{"formula": "HfRu2N3", "sg": "P-3m1, trigonal", "xc": "PBE", "density of states within about 0.2 eV of the Fermi level [states/eV per atom]": 0.674}
{"formula": "Sc2O3", "sg": "R-3c, rhombohedral", "case": "uniaxially strained by -3% along [1-100], zero transverse strain", "xc": "PBEsol", "mean distance to the nearest neighbour [Å]": 2.027, "shortest distance from Sc to its first shell of neighbours [Å]": 2.027, "longest distance from Sc to its first shell of neighbours [Å]": 2.173}
{"formula": "In4Te2SeS", "sg": "P3m1, trigonal", "case": "biaxially strained by +0.75% in the (0001) plane", "xc": "PBE+D3(BJ)", "energy relative to the unstrained cell [meV/atom]": 0.457, "mean in-plane stress, positive in tension [GPa]": 0.474}
{"formula": "InGa3Se4", "sg": "P3m1, trigonal", "case": "keeping the InGa3S4 lattice", "xc": "PBE+D3(BJ)", "calculated band gap [eV]": 0.88}